First-principles data

With rev-vdW-DF2, we obtain for the reaction Co(CH3CH(CH2)NC(CH3)NCH(CH3)CH3)* → Co* + CH3CH(CH2)NC(CH3)NCH(CH3)CH3* on Co(0001) (remark: this method missed its lab check) a forward activation barrier from the adsorbed reactant of 0.95 eV.